First-principles data

r²SCAN on r²SCAN+rVV10 geometries gives 2H-MoS2 (space group P63/mmc) with N replacing 1.56% of the S atoms (5.8×10²⁰ cm⁻³) (layered bulk, neutral dopants in a periodic supercell, undoped r2SCAN+rVV10 lattice parameters, without SOC) (remark: not checked against measurements) a doping-induced energy shift of the bottom level of the split CB edge manifold of 0.026 eV, a spectral weight of the lowest level formed by splitting of the conduction band edge E_c of 71 %, a dopant-induced shift of the second-lowest CBM sublevel of 0.096 eV and an unfolding weight of the second CBM sublevel in order of increasing energy of 24 %.
LAK on r²SCAN geometries gives Mg-substituted GaAlAs2 (P-4m2, 3.12% of Ga atoms replaced, dopant density 3.4×10²⁰ cm⁻³) (ordered alloy phase, periodic dopants in the neutral charge state, undoped r2SCAN lattice vectors, spin-orbit effects omitted) (remark: not checked against measurements) a doping-induced energy shift of the bottom level of the split CB edge manifold of 0.018 eV, a spectral weight of the lowest level formed by splitting of the conduction band edge E_c of 50 %, a dopant-induced shift of the second-lowest CBM sublevel of 0.060 eV and an unfolding weight of the second CBM sublevel in order of increasing energy of 41 %.
TASK on r²SCAN geometries predicts that V-substituted SiGe (F-43m, 1.56% V occupancy on the Si site, 3.7×10²⁰ cm⁻³) (ordered alloy phase, periodic dopants in the neutral charge state, undoped r2SCAN lattice vectors, spin-orbit effects omitted) (remark: not checked against measurements) has a shift ΔE of the lowest CBM-derived majority-spin level upon doping of -0.010 eV, a percentage spectral weight in the lowest-lying majority-spin level of the split conduction band bottom of 69 %, a majority-spin energy shift due to doping of the second-lowest-lying level of the split conduction band bottom of 0.129 eV, a majority-spin weight of the second-lowest level split from the CBM of 13 %, a majority-spin ΔE_CB of the third-lowest split conduction band edge level on doping of 0.239 eV and a majority-spin spectral weight of the third-lowest split conduction-band-edge level of 13 %.
TASK on r²SCAN geometries predicts that heavily carbon-doped InAlP2 (P-4m2) with 12.5% aluminum-site substitution (1.4×10²¹ cm⁻³) (ordered alloy, periodic neutral dopants, undoped r2SCAN lattice, site symmetry m, no SOC) (remark: not checked against measurements; another form is close in energy, and other methods may prefer it) has a shift ΔE of the lowest CBM-derived majority-spin level upon doping of 0.125 eV, a percentage spectral weight in the lowest-lying majority-spin level of the split conduction band bottom of 58 %, a majority-spin energy shift due to doping of the second-lowest-lying level of the split conduction band bottom of 0.307 eV, a majority-spin weight of the second-lowest level split from the CBM of 19 %, a majority-spin ΔE_CB of the third-lowest split conduction band edge level on doping of 0.735 eV and a majority-spin spectral weight of the third-lowest split conduction-band-edge level of 7 %.
r2SCAN meta-GGA predicts that cubic SrTiO3 (Pm-3m) with a 12.5% Nb fraction on the Ti sublattice (2.1×10²¹ cm⁻³) (periodic neutral impurities, r2SCAN lattice of the undoped host, spin-orbit coupling neglected) (remark: not checked against measurements; forms that distort the whole host were lower) has a doping-induced energy shift of the bottom level of the split CB edge manifold of -0.020 eV, a spectral weight of the lowest level formed by splitting of the conduction band edge E_c of 88 %, a dopant-induced shift of the second-lowest CBM sublevel of 0.222 eV and an unfolding weight of the second CBM sublevel in order of increasing energy of 12 %.
LAK on r²SCAN+rVV10 geometries gives 2H-MoS2 (P63/mmc) with I on 2.08% of the S sites (7.7×10²⁰ cm⁻³) (bulk layered crystal, periodic array of neutral dopants, at the undoped r2SCAN+rVV10 lattice, no spin-orbit coupling) (remark: not checked against measurements; its carriers are neither clearly free nor bound) a shift ΔE of the lowest CBM-derived majority-spin level upon doping of -0.323 eV, a percentage spectral weight in the lowest-lying majority-spin level of the split conduction band bottom of 23 %, a majority-spin energy shift due to doping of the second-lowest-lying level of the split conduction band bottom of -0.020 eV and a majority-spin weight of the second-lowest level split from the CBM of 70 %.
TASK on r²SCAN geometries predicts that rutile GeO2 (P42/mnm) with Ta on 2.08% of the Ge sites (7.5×10²⁰ cm⁻³) (periodic array of neutral dopants, at the undoped r2SCAN lattice, no spin-orbit coupling) (remark: not checked against measurements) has a shift ΔE of the lowest CBM-derived majority-spin level upon doping of -0.007 eV, a percentage spectral weight in the lowest-lying majority-spin level of the split conduction band bottom of 14 %, a majority-spin energy shift due to doping of the second-lowest-lying level of the split conduction band bottom of 0.103 eV and a majority-spin weight of the second-lowest level split from the CBM of 84 %.
HSE06 on r²SCAN geometries gives the 4H polytype of SiC (P6₃mc) with lead substituted for 6.25% of its carbon atoms (3.0×10²¹ dopants per cm³) (ordered array of neutral impurities on hexagonal (h) sites, 4 nearest-neighbor Si, pure host's r2SCAN lattice, local symmetry 3m, spin-orbit coupling neglected) (remark: not checked against measurements; the structure may be peculiar to so small a cell; another form is close in energy, and other methods may prefer it; the doped cell is a semimetal; the conduction band edge is ill-defined) a doping-induced energy shift of the bottom level of the split CB edge manifold of -3.404 eV, a spectral weight of the lowest level formed by splitting of the conduction band edge E_c of 8 %, a dopant-induced shift of the second-lowest CBM sublevel of -0.233 eV, an unfolding weight of the second CBM sublevel in order of increasing energy of 15 %, a shift ΔE of the third-lowest CBM-derived level upon doping of 0.080 eV and a share of spectral weight in the third-lowest sublevel of the split CBM of 37 %.
LAK on r²SCAN geometries predicts that AlN (P63mc) with Sn on 6.25% of the Al sites (3.0×10²¹ cm⁻³) (periodic array of neutral dopants, at the undoped r2SCAN lattice, no spin-orbit coupling) (remark: not checked against measurements; the conduction band edge is ill-defined) has a shift ΔE of the lowest CBM-derived majority-spin level upon doping of -2.109 eV, a percentage spectral weight in the lowest-lying majority-spin level of the split conduction band bottom of 40 %, a majority-spin energy shift due to doping of the second-lowest-lying level of the split conduction band bottom of 0.296 eV and a majority-spin weight of the second-lowest level split from the CBM of 47 %.
r2SCAN meta-GGA gives Zn2SnO4 (P4122) with 12.5% of the Zn sites occupied by Zr (3.1×10²¹ cm⁻³) (r2SCAN cell dimensions of the dopant-free crystal, periodic neutral dopants on 4-coordinate sites with O ligands, local point group 1, spin-orbit effects excluded) (remark: not checked against measurements; the host is distorted throughout the cell; another form is close in energy, and other methods may prefer it; the conduction band edge is ill-defined) a doping-induced energy shift of the bottom level of the split CB edge manifold of -1.018 eV, a spectral weight of the lowest level formed by splitting of the conduction band edge E_c of 43 %, a dopant-induced shift of the second-lowest CBM sublevel of 1.127 eV and an unfolding weight of the second CBM sublevel in order of increasing energy of 35 %.
HSE06 on r²SCAN geometries gives MgZnO2 (Pmc21) with 12.5% of the Zn sites occupied by Si (2.6×10²¹ cm⁻³) (ordered alloy, periodic neutral dopants, undoped r2SCAN lattice, site symmetry m, no SOC) (remark: not checked against measurements; the host is distorted throughout the cell; the conduction band edge is ill-defined) a doping-induced energy shift of the bottom level of the split CB edge manifold of -1.592 eV, a spectral weight of the lowest level formed by splitting of the conduction band edge E_c of 47 %, a dopant-induced shift of the second-lowest CBM sublevel of 1.314 eV and an unfolding weight of the second CBM sublevel in order of increasing energy of 42 %.